DFT results

At the B3LYP-D4/C-PCM level, the aqueous cleavage of the Si-As bond of Si(OH)3-AsH2 (a cluster model of arsenic-doped silicon) by F⁻ (3 further explicit waters, etchant at 1 mol/L, associative path) (remark: this method missed its lab check) shows a Gibbs energy rise at 25 °C (between the two points that set ωB97M-V's barrier) of 53.3 kJ/mol.
According to B3LYP-D4/C-PCM, the oxidative reaction of H$_2$O$_2$ with the Si–H bond of SiH$_2$(GeH$_3$)–H (a molecular model of SiGe) in aqueous medium (extra explicit H2O: 3, etchant: 1 mol/L, reaction type: multistep oxidation) (remark: this method missed its lab check) has a Gibbs energy rise at 25 °C (between the two points that set ωB97M-V's barrier) of 131.8 kJ/mol.
According to B3LYP-D4/C-PCM, aqueous Si-N scission with H$_3$PO$_4$ as the etching species (Si(NH$_2$)$_3$-NHSi(CH$_3$)$_3$ cluster for SiCN) (associative attack at 1 molar etchant, with 3 more water molecules included explicitly) (remark: this method missed its lab check; probably overstates the barrier, as another protonated group would leave first; ωB97M-V's Si-N barriers are far below those from measured etch rates) has a Gibbs energy rise at 25 °C (between the two points that set ωB97M-V's barrier) of 49.2 kJ/mol.
According to B3LYP-D4/C-PCM, the Ge(GeH$_3$)F$_2$–H + HF reaction in water (Ge–H cleavage, germanium cluster model) (associative attack at 1 molar etchant, with 3 more water molecules included explicitly) (remark: this method missed its lab check; ωB97M-V's barriers for Ge and SiGe are far above those from measured etch rates) has a Gibbs energy rise at 25 °C (between the two points that set ωB97M-V's barrier) of 121.2 kJ/mol.
According to B3LYP-D4/C-PCM, aqueous In–O bond breaking by the OH⁻ ion in a silicate of indium modeled as the cluster [In(OH)$_3$-OSi(OH)$_3$]⁻ (3 additional explicit water molecules, 1 M etchant, hydrolysis) (remark: this method missed its lab check; continuum solvation is poor at so high a charge; the metal has fewer neighbors than in many solids, so may react far more easily than its film; the metal may hold too few waters; ωB97M-V's barriers on metals are below measured ones; forms with a further bridge, which can be much lower, were left out) has a Gibbs energy rise at 25 °C (between the two points that set ωB97M-V's barrier) of 29.7 kJ/mol.
According to B3LYP-D4/C-PCM, Si–N bond cleavage in Si(OH)$_3$-N(SiH$_3$)$_2$ (a silicon nitride cluster model) by OH⁻ with N(CH$_3$)$_4$⁺ in aqueous solution (with 3 extra water molecules treated explicitly, 1 mol L⁻¹ preassembled etchant, via an associative pathway) (remark: this method missed its lab check; ωB97M-V's Si-N barriers are far below those from measured etch rates) has a Gibbs energy rise at 25 °C (between the two points that set ωB97M-V's barrier) of 90.3 kJ/mol.
At the B3LYP-D4/C-PCM level, the aqueous cleavage of the V-O bond of VO(OH)2-OVO(OH)2 (a cluster model of V2O5) by H2O2 (keeping its O-O bond) (3 further explicit waters, etchant at 1 mol/L, a path on which the metal first binds the new group) (remark: this method missed its lab check; the metal has fewer neighbors than in many solids, so may react far more easily than its film; the metal may hold too few waters; ωB97M-V's barriers on metals are below measured ones; forms with a further bridge, which can be much lower, were left out) shows a Gibbs energy rise at 25 °C (between the two points that set ωB97M-V's barrier) of 31.2 kJ/mol.
At the B3LYP-D4/C-PCM level, the aqueous cleavage of the Si-O bond of Si(OH)3-OH by NH2OH (by its O) (associative attack at 1 molar etchant, with 3 more water molecules included explicitly) (remark: this method missed its lab check) shows a Gibbs energy rise at 25 °C (between the two points that set ωB97M-V's barrier) of 79.8 kJ/mol.
At the B3LYP-D4/C-PCM level, the aqueous cleavage of the Y-O bond of Y(OH)2(H2O)-OSi(OH)3 (a cluster model of a silicate of Y) by acid hydrolysis with H3O⁺ (3 additional explicit water molecules, 1 M etchant, hydrolysis) (remark: this method missed its lab check; the metal has fewer neighbors than in many solids, so may react far more easily than its film; the metal may hold too few waters; ωB97M-V's barriers on metals are below measured ones; forms with a further bridge, which can be much lower, were left out) shows a Gibbs energy rise at 25 °C (between the two points that set ωB97M-V's barrier) of 39.2 kJ/mol.
According to B3LYP-D4/C-PCM, the aqueous cleavage of the Ge-Ge bond of Ge(GeH3)(OH)2-GeH3 (a cluster model of germanium) by HF with HCl (with 3 extra water molecules treated explicitly, 1 mol L⁻¹ preassembled etchant, via an associative pathway) (remark: this method missed its lab check; ωB97M-V's barriers for Ge and SiGe are far above those from measured etch rates) has a Gibbs energy rise at 25 °C (between the two points that set ωB97M-V's barrier) of 147.0 kJ/mol.
According to B3LYP-D4/C-PCM, the aqueous cleavage of the Si-O bond of Si(OSi(OH)3)F2-OSi(OH)3 (a cluster model of SiO2) by HF with H3O⁺ (3 further explicit waters, etchant at 1 mol/L, its parts already together, associative path) (remark: this method missed its lab check) has a Gibbs energy rise at 25 °C (between the two points that set ωB97M-V's barrier) of 32.4 kJ/mol.
According to B3LYP-D4/C-PCM, the aqueous-phase reaction GeH(SiH$_3$)$_2$-GeH$_3$ + F⁻ (Ge–Ge cleavage, SiGe cluster model) (3 extra explicit H2O, [etchant] = 1 M, direct route, no adduct) (remark: this method missed its lab check; ωB97M-V's barriers for Ge and SiGe are far above those from measured etch rates) has a Gibbs energy rise at 25 °C (between the two points that set ωB97M-V's barrier) of 169.9 kJ/mol.
At the B3LYP-D4/C-PCM level, the aqueous cleavage of the Si-O bond of Si(OH)2F-OSi(OH)3 (a cluster model of SiO2) by H3PO4 with H3O⁺ (3 further explicit waters, etchant at 1 mol/L, its parts already together, associative path) (remark: this method missed its lab check) shows a Gibbs energy rise at 25 °C (between the two points that set ωB97M-V's barrier) of 42.9 kJ/mol.
At the B3LYP-D4/C-PCM level, the Ga-Sb bond-breaking step in wet etching of GaSb (modeled by the GaCl$_2$(H$_2$O)-SbH$_2$ cluster) by liquid water (hydrolysis in pure water, 3 additional explicit water molecules) (remark: this method missed its lab check; the metal has fewer neighbors than in many solids, so may react far more easily than its film; the metal may hold too few waters; ωB97M-V's barriers on metals are below measured ones) shows a Gibbs energy rise at 25 °C (between the two points that set ωB97M-V's barrier) of 88.7 kJ/mol.
At the B3LYP-D4/C-PCM level, Si–Br bond cleavage by F⁻ in Si(SiH$_3$)$_3$–Br (a cluster model of halogen-etched silicon) in aqueous solution (associative attack at 1 molar etchant, with 3 more water molecules included explicitly) (remark: this method missed its lab check; rough, as its top isn't a saddle) shows a Gibbs energy rise at 25 °C (between the two points that set ωB97M-V's barrier) of 54.1 kJ/mol.
At the B3LYP-D4/C-PCM level, rupture of the silicon–carbon bond of the low-k organosilicate model compound SiF$_3$-CH$_3$ by the HF$_2$⁻ anion in an aqueous medium (associative attack at 1 molar etchant, with 3 more water molecules included explicitly) (remark: this method missed its lab check) shows a Gibbs energy rise at 25 °C (between the two points that set ωB97M-V's barrier) of 136.0 kJ/mol.